Simulation summary

At the GGA-PBEsol level, neutral Vac_Ni (site 4 of 5) in Ni5Cu7 (#25) (Ni-rich limit, 48-atom supercell) shows a formation energy of 1.7 eV.
At the MS-B86bl level, neutral Vac_Pd (4-fold site) in Ca2Pd3AuGa4 (#115) (vs. pure elements, 30 atoms/cell) (remark: doubtful: it includes the strain energy of another functional's geometry) shows a formation energy of 1.4 eV.
At the r²SCAN level, a neutral Mg-on-Zn antisite in MgLaZn2In (I-4m2) (25-atom cell, from the pure elements) shows a formation energy of 0.8 eV.
According to r²SCAN, neutral Vac_N in Ga3BNP3 (#38) (vs. pure elements, 48 atoms/cell) has a formation energy of 2.4 eV.
At the r²SCAN level, neutral Vac_Cd (site 1 of 5) in Pb2Cd5Te7 (#1) (vs. pure elements, 28 atoms/cell) (remark: doubtful: it includes the strain energy of another functional's geometry) shows a formation energy of 1.9 eV.
According to optPBE-vdW, neutral Vac_Nb (14-fold site) in Nb3Ru4Ga (#166) (vs. pure elements, 32 atoms/cell) (remark: doubtful: it includes the strain energy of another functional's geometry) has a formation energy of 0.9 eV.
According to rVV10, neutral Vac_Mo in WTiMo2Se8 (#44) (vs. pure elements, 24 atoms/cell) has a formation energy of 4.3 eV.
According to PET-MAD-S 1.6 (machine-learned potential), neutral Nb_Ti in TiTa2Nb5 (#139) (vs. pure elements, 32 atoms/cell) has a formation energy of -0.1 eV.